DFT results

Q: What does r2SCAN give for Zr2Ti2C3 (R-3m) (remark: the magnetic order is undecided)?
A: The maximum magnetic moment on an individual atom is 0.17 Bohr magnetons, the saturation magnetisation μ_0M_s is 0.00 T, the magnitude of the spin polarisation P at the Fermi energy is 0.00 % and the energy of the lowest non-ferromagnetic order relative to the ferromagnetic state is -2 meV per magnetic atom.

Task: estimate the r2SCAN result for Sc3MgPt2 (P-3m1).
Answer: volume 18.9 Å3/atom